Simulation summary

Nb (space group Im3̄m, no. 229) by r2SCAN + Boltzmann transport (remark: the phonons aren't converged) -> resistivity due to electron-phonon scattering at 295 K 19.6 uOhm cm, resistivity due to electron-phonon scattering at 373 K 24.9 uOhm cm